{"compound": "ZnSnP2", "space_group": "P-4m2", "method": "MACE-MPA-0 (machine-learned potential)", "average volume per atom [Å3/atom]": 23.4}
{"compound": "TaNb4Mo", "space_group": "Cmmm", "system": "+1% axial strain in the [100] direction", "method": "DFT-PBEsol", "average volume per atom [Å3/atom]": 17.2}
{"compound": "LaPdCu2", "space_group": "R3m", "method": "AM05", "average volume per atom [Å3/atom]": 18.6}
{"compound": "InAl2N3", "space_group": "P3m1", "system": "+2% axial strain in the [0001] direction", "method": "DFT-PBEsol", "average volume per atom [Å3/atom]": 12.2}
{"compound": "RhIr4Al5", "space_group": "P4/mmm", "method": "DFT-r2SCAN", "average volume per atom [Å3/atom]": 13.4}
{"compound": "WAlS4", "space_group": "Cmmm", "method": "SOGGA", "average volume per atom [Å3/atom]": 18.4}
{"compound": "Pb2HgSnS4", "space_group": "Pmm2", "method": "DFT-HSE06", "average volume per atom [Å3/atom]": 24.8}
{"compound": "Sc6Cu4AlIn", "space_group": "I4/mmm", "method": "PET-OMAD-S (machine-learned potential)", "average volume per atom [Å3/atom]": 17.8}